First-principles data

## CaMgS$_{2}$ (R$\bar{3}$m, rhombohedral)
r2SCAN results
heat of formation: -2.04 eV atom⁻¹

## Lu4GeSe3 (I4/mmm)
r2SCAN results
modulus of rigidity (G): 55 GPa
Young's modulus: 135 GPa